Simulation summary

According to HSE, Na3Ag3CuCl8 in C2/m has a calculated direct gap Eg^dir of 2.03 eV. At the HSE level, NaSrAs in Pnma, #62 shows a calculated direct gap Eg^dir of 1.70 eV and a calculated band-gap energy (incl. SOC) of 1.64 eV.